DFT results

With PET-MAD-S 1.6 (machine-learned potential), we obtain for GaAl2P2Sb (I-4m2) an elastic constant C44 of 51.11 GPa, a Poisson's ratio (Hill average) of 0.261, a Vickers hardness (empirical estimate) of 5.804 GPa, a longitudinal speed of sound in a polycrystal of 5.685 km/s, a transverse speed of sound in a polycrystal of 3.234 km/s and an elastic Debye temperature of 375.5 K.

With OFR2, we obtain for ScTiCuGa (P4mm) a density of states within about 0.2 eV of the Fermi level of 0.936 states/eV per atom and a mean Fermi velocity of 1.798 10⁵ m/s.

Calculations on ordered Fe₂Sb₀.₅As₀.₅ (Imma) with PBEsol+DMFT yield a largest lasting moment of a d shell in the paramagnet of 2.472 μB and a largest instantaneous moment of a d shell of 2.702 μB.

Calculations on V₂Al (Cmcm) with r2SCAN+D3(BJ)-ATM yield a volume of 13.7 Å³ per atom.